Simulation summary

r²SCAN gives Y2Au2In (P4/mbm, No. 127) (relaxed using the r2SCAN functional) a ρ₀λ product along a (constant mean free path approximation) of 24.4 ×10⁻¹⁶ Ω m², a product of bulk resistivity and electron mean free path for current along c, with constant mean free path of 9.23 ×10⁻¹⁶ Ω m² and a ρ·λ (constant-MFP model, with ρ taken as 3/Tr σ) of 15.8 ×10⁻¹⁶ Ω m².
r²SCAN gives CsCl-type ScAl (remark: not checked against measurements) a product of bulk resistivity and electron mean free path, ρ₀λ, for constant mean free path of 19.7 ×10⁻¹⁶ Ω m².
RPBE gives Sc3MgRu2 (P4/mmm, No. 123) (remark: not checked against measurements) a ρ₀λ product along a (constant mean free path approximation) of 13.2 ×10⁻¹⁶ Ω m², a product of bulk resistivity and electron mean free path for current along c, with constant mean free path of 11.0 ×10⁻¹⁶ Ω m² and a direction-averaged ρ₀λ product (constant mean free path approximation) of 12.4 ×10⁻¹⁶ Ω m².
r²SCAN predicts that Zr2TlC (P63/mmc) (r2SCAN structure) has a ρ₀λ product along a (constant mean free path approximation) of 16.0 ×10⁻¹⁶ Ω m², a product of bulk resistivity and electron mean free path for current along c, with constant mean free path of 77.1 ×10⁻¹⁶ Ω m² and a ρ·λ (constant-MFP model, with ρ taken as 3/Tr σ) of 21.7 ×10⁻¹⁶ Ω m².